vacuum-separated HfO2 (001) slab containing 6 cation layers and constructed from the monoclinic structure (space group P21/c), 2×1 cell, bare, doped with 2 La for Hf and 1 O vacancy per 53 Å² cell, dopants in the second cation layer by one-shot HSE06 on r2SCAN+rVV10 orbitals and geometries (remark: not checked against measurements; the k-mesh can miss a band edge) → ionization energy (IE) on the side nearer the dopant atoms 7.08 eV, ionisation energy of the far face 8.18 eV, electron affinity (E_vac − E_C), near-dopant face 2.24 eV, χ (surface far from the dopants) 3.34 eV, theoretical bandgap (counting any surface states) 4.84 eV
vacuum-separated HfO2 (-111) slab containing 6 cation layers and constructed from the monoclinic structure (space group P21/c), bare, doped with 1 Y for Hf and 1 interstitial H per 44 Å² cell, dopants in the outermost cation layer by r2SCAN+rVV10 (remark: not checked against measurements; the k-mesh can miss a band edge) → ionization energy (IE) on the side nearer the dopant atoms 5.86 eV, ionisation energy of the far face 6.85 eV, electron affinity (E_vac − E_C), near-dopant face 1.67 eV, χ (surface far from the dopants) 2.66 eV, theoretical bandgap (counting any surface states) 4.18 eV